PBEsol at r²SCAN's lattice predicts that a vacancy–C defect pair (V_Si–C_Si) in β-Si₃N₄ (charge state -4, C1 symmetry) (remark: the structure may be metastable in r2SCAN; further local modes may be missing) has a minimum C-N bond distance at the defect site of 1.255 Å.

r2SCAN meta-GGA gives a N–C defect pair (N_O–C_Si) in α-quartz SiO₂ (charge state -1, C1 symmetry) (remark: the structure may be metastable in r2SCAN) a length of the defect's C-N bond of 1.322 Å and a net spin magnetic moment of 0 μ_B.

r²SCAN+rVV10 predicts that a C atom (in C6H6N; bonded to N and 2 C) of the adsorbed product of the step OH* + aniline → NHPh* + H2O on hydroxylated monoclinic HfO2(-111), with 2.3 terminal OH and 2.3 bridging OH per nm² (coverage 0.76 per nm²) (remark: the product may have lower forms) has a C-N bond distance of 1.39 Å, a bond length d(C-C) of 1.41 Å and a vertical offset Δz from the highest non-H atom of the pre-adsorption surface of 0.9 Å.